Simulation summary

When a (11$\bar{2}$0)-oriented surface of VCo$_{2}$NiSi$_{5}$ (No. 156) (7.5 Å film) is calculated with BEEF-vdW, the workfunction is 4.9 eV.